{"formula": "HfZrVS6", "sg": "R3", "xc": "r2SCAN+D3(BJ)", "average volume per atom [Å3/atom]": 21}
{"formula": "trigonal HgAsP", "sg": "P3m1", "xc": "PET-MAD-S 1.6 (machine-learned potential)", "average volume per atom [Å3/atom]": 25}
{"formula": "monoclinic Ga8AsP3Sb4", "sg": "C2/m", "xc": "MACE-MPA-0 (machine-learned potential)", "average volume per atom [Å3/atom]": 21}
{"formula": "orthorhombic ordered ScSn2.5Ge0.5", "sg": "Amm2", "xc": "GGA-PBEsol", "average volume per atom [Å3/atom]": 23}
{"formula": "monoclinic ordered Sn0.5Si0.5O2", "sg": "Cc", "xc": "r²SCAN", "average volume per atom [Å3/atom]": 16}
{"formula": "monoclinic Y4CTe2", "sg": "C2/m", "xc": "r²SCAN", "average volume per atom [Å3/atom]": 25}
{"formula": "monoclinic LiAg2ScBi2", "sg": "C2/m", "xc": "GGA-PBEsol", "average volume per atom [Å3/atom]": 22}
{"formula": "orthorhombic BeSiAs2", "sg": "Pmn21", "xc": "HSE", "average volume per atom [Å3/atom]": 19}